First-principles data

Formula, Symmetry, Method, Reflectance at 450 nm [%], Reflectance at 550 nm [%], Reflectance at 633 nm [%], Reflectance at 650 nm [%]
TaPd₅Al₂, I4/mmm, r²SCAN, 57, 61, 54, 52
Li₂BaSi, Pmmn, r²SCAN, 45, 43, 42, 42
Sr₂CaGe₂N₂, P2₁/m, r²SCAN, 31, 31, 25, 24
VCrRh₂, P4/mmm, r²SCAN, 67, 68, 69, 69
inverse perovskite Lu₃InN, -, r²SCAN, 50, 50, 51, 52
Sc₂MgGa₂, P4/mbm, r²SCAN, 48, 54, 55, 55
Ca5Pt3, P63/mcm, r²SCAN, 35, 57, 62, 61
Sc₄GaAlO, Cmcm, r²SCAN, 48, 46, 52, 52